Calculated properties

Calculations on Cd-doped InAlP₂ (P-4m2, 1.4×10²¹ cm⁻³, 12.5% of Al sites substituted) (non-SOC calculation, ordered alloy host at its undoped r2SCAN lattice constants, periodic neutral impurity array) with LAK on r2SCAN geometries (remark: the same calculation in HSE06 missed its lab check) yield an optical effective mass along c (undoped host with as many holes in rigid bands) of 0.758 m_e and an optical effective mass perpendicular to c (undoped host with as many holes in rigid bands) of 0.720 m_e.
With DFT-r2SCAN, we obtain for the Mg_Ga–Fe_Ga center in gallium nitride (charge-state-specific ground-state geometry) (remark: not checked against measurements) a transition level above valence band (0/-1) of 0.57 eV, a pressure coefficient of the transition level's height above the valence band (0/-1) of 7 meV/GPa and a pressure coefficient of the transition level's depth below the conduction band (0/-1) of 28 meV/GPa.
With HSE06 ΔSCF on r2SCAN geometries, we obtain for an O atom (neighbours Zn at 1.94 Å (which has 4 O), Zn at 1.98 Å (4 O), Zn at 2.00 Å (4 O), In at 2.16 Å (6 O)) in non-crystalline In-Zn oxide of metal composition In:Zn = 1:2 (quenched structure 3, no defects) (remark: not checked against measurements; a learned potential made the glass) a core-level O 1s binding-energy shift (relative to its element's mean in the defect-free film) of 0.43 eV.
With HISS, we obtain for interstitial H near the interface of SiO2 on relaxed Si0.5Ge0.5(001) (1.0 Å into the amorphous SiO2 from interface 2, bonded to 1 Ge + 1 Si at charge +1, bonded to 1 Si at charge -1) (remark: one site in one model; the same calculation in HSE06 missed its lab check) an effective correlation energy U (charge 0) of 0.10 eV.
With r2SCAN + T-matrix and Boltzmann transport, we obtain for W_In in indium nitride (charge state +3, free-carrier scattering neglected, directionally averaged) (remark: this method missed its lab check on dopants that give free carriers; the defect's scattering is probably a little low) a lattice thermal conductivity at 300 K (1e17 defects/cm³) of 117 W/(m K), a lattice thermal conductivity at 300 K (1e18 defects/cm³) of 114 W/(m K), a lattice thermal conductivity at 300 K (1e19 defects/cm³) of 94.2 W/(m K), a lattice thermal conductivity at 300 K (1e20 defects/cm³) of 51.0 W/(m K) and a lattice thermal conductivity at 300 K (1e21 defects/cm³) of 18.7 W/(m K).
Calculations on Fe in solid solution in cubic tantalum (space group Im-3m, #229) with PBEsol on r2SCAN geometries (remark: the same calculation in r2SCAN missed its lab check) yield an equilibrium activation energy of diffusion as an interstitial, from its most stable site of 2.85 eV.
With harmonic transition-state theory on rev-vdW-DF2, we obtain for Mo(CH₂CHCH₂)₄* → Mo(CH₂CHCH₂)₃* + CH₂CHCH₂* on Mo(110) precovered with 11.4 O atoms/nm² (lateral cell area: 1.75 nm²) (remark: this method missed its lab check on clean surfaces' barriers; the layer has a lower arrangement that the search missed; may be too fast, as any rise to the separated fragments isn't counted) a log10 of the forward rate constant in s⁻¹ (200 °C) of -3.3, a log10 of the forward rate constant in s⁻¹ (300 °C) of -0.6, a log10 of the forward rate constant in s⁻¹ (400 °C) of 1.3 and a log10 of the reaction probability per collision from the gas (300 °C, if the layer doesn't block it) of -9.0.
Calculations on N_O in rutile germanium dioxide (total magnetic moment 0 μB for q = +5 and 1 μB for q = +4, metastable configuration at q = +5) with HISS (remark: it has rearranged away from the named sites; the same atoms are lower as another defect; an unsure charge correction) yield a mass-weighted displacement ΔQ between the charge states (+5/+4) of 2.73 amu^½ Å and a largest displacement of an atom between the charge states (+5/+4) of 0.27 Å.
With transition-state theory on r2SCAN+rVV10, we obtain for the etch step (*Ge)(*GeF)GeF2 + HF(g) → (*GeF)GeF3 + *GeH (HF breaking the Ge-Ge back bond; once the site has reacted with 1 F2) on Ge(110) surface with each topmost Ge atom bonded to one F atom (1.36 nm² slab model) (remark: this method missed its lab check on barriers) a log10 of the rate of crossing the barrier in s⁻¹ (from the gas at 1 Torr, per free site, 25 °C) of -8.9, a log10 of the rate of crossing the barrier in s⁻¹ (from the gas at 1 Torr, per free site, 250 °C) of -4.1, a log10 of the rate of crossing the barrier in s⁻¹ (from the gas at 1 Torr, per free site, 600 °C) of -1.5, a log10 of the rate constant of crossing the barrier in s⁻¹ (from the adsorbed state, 25 °C) of -6.5, a log10 of the rate constant of crossing the barrier in s⁻¹ (from the adsorbed state, 250 °C) of 1.3 and a log10 of the rate constant of crossing the barrier in s⁻¹ (from the adsorbed state, 600 °C) of 5.4.
With PBEsol on r2SCAN+rVV10 geometries, we obtain for a shorted capacitor of wurtzite Al0.67Sc0.33N (0001) between Mo(110) electrodes (8 cation planes thick, ordered alloy with zigzag chains of the rarer cation, bcc Mo strained to fit the film, single domain, with Y in place of all the outermost cations at its top interface, at the bottom electrode) (remark: the same calculation in r2SCAN+rVV10 missed its lab check; an interface reacted; carriers spilled into the film in r2SCAN+rVV10, so barriers and fields reflect a pinned band edge, not the interface; includes any change in the interface's bonding) a change in the electron barrier on polarization switching (pointing away from the electrode minus toward it) of -0.51 eV.
Calculations on the Mo solute atom at the (111) surface of cubic rhodium (space group Fm-3m, #225) (Mo adsorbed at a terrace fcc site, one atom every 8.0 Å along the step direction, unreconstructed stepped (332) surface with 12.3 Å wide terraces separated by close-packed, {111}-microfaceted B steps) with DFT-PBEsol yield a magnetic moment of Mo of 0.0 μB.
With RPBE//r2SCAN+rVV10, we obtain for GaAs(110) slab, initially bare, with F surface coverage of 17.7 atoms per square nanometre (A = 1.35 nm² per surface cell) (remark: a rebuilt layer, which a real surface needn't reach; r2SCAN+rVV10 missed its lab check on level shifts) a shift of the vacuum level from the unmodified surface (against the potential deep in the slab) of 1.37 eV.
With r2SCAN+rVV10//rev-vdW-DF2, we obtain for the reaction Ni(CH3N(CH3)CH2C(CH3)O)* → Ni* + CH3N(CH3)CH2C(CH3)O* on Ni/Si-terminated NiSi(010) (axes b < a < c) (remark: the same calculation in rev-vdW-DF2 missed its lab check; the barrier may be too low, as DFT didn't follow the whole path) an activation barrier from the adsorbed reactant of 0.73 eV.
Calculations on an In atom (bonded to 5 O; 2.78 Å from the defect) at an O vacancy holding one H (charge +1; as H on metal; the missing O was bonded to 1 In and 3 Zn; nearest metals Zn at 1.9 Å, Zn at 2.3 Å, Zn at 2.5 Å, In at 2.8 Å and Zn at 3.8 Å) in amorphous InGaZnO_x (In/Ga/Zn molar ratio 2/1/2) with DFT-r2SCAN (remark: such values missed their lab check, which had only other elements; a learned potential made the glass; the sign means little, as η is near 1) yield a quadrupole coupling C_Q of ¹¹⁵In of 328 MHz and a field-gradient asymmetry η of 0.94.
With DFT-r2SCAN, we obtain for Mo diffusion along the coincident-site Cu(111)/Si₃N₄(0001) heterointerface (β-Si₃N₄) (9:1 coincidence cell, rotation angle 0°, Si₃N₄ strained by -0.3% and -0.3%) (remark: this method missed its lab check; an idealized interface) a segregation energy from its most stable site in bulk Cu (negative if bound) of -0.63 eV.
With DFT-r2SCAN, we obtain for the S_Si–Pt_Si center in silicon (spin state with total moment 1 μB for defect charge +1 and 2 μB for defect charge 0) (remark: the spin is unsure; such values missed their lab check) an effective phonon energy (charge +1, along the +1/0 configuration coordinate) of 21 meV, a relaxation energy (charge 0, from the geometry of charge +1) of 0.10 eV, a Huang Rhys factor (charge 0, from the geometry of charge +1) of 4.4, an effective phonon energy (charge 0, along the +1/0 configuration coordinate) of 22 meV and an emission width at 0 K (electron capture at charge +1) of 0.10 eV.